Calculations on an O atom (neighbours In at 2.11 Å (which has 4 O), In at 2.14 Å (4 O), In at 2.20 Å (5 O), In at 2.32 Å (6 O); 3.58 Å from the defect) at an O vacancy with one H 4.1 Å away (charge 0; as H on metal; the missing O was bonded to 2 In and 1 Zn; the metals nearest to the vacant site are In at 1.8 Å, In at 1.9 Å, Zn at 2.2 Å, Zn at 2.5 Å and In at 3.5 Å) in amorphous InGaZnO4 with a low mass density of 5.24 g cm⁻³ with DFT-r2SCAN (remark: not checked against measurements; a learned potential made the glass; this form is never the stable one in HSE06) yield a ¹⁷O isotropic hyperfine coupling constant of -38.8 MHz, a smallest-magnitude principal value of the ¹⁷O hyperfine tensor of -30.7 MHz, a principal ¹⁷O HFCC (middle in magnitude) of -30.8 MHz and a ¹⁷O HFC tensor principal value of greatest magnitude of -55.0 MHz.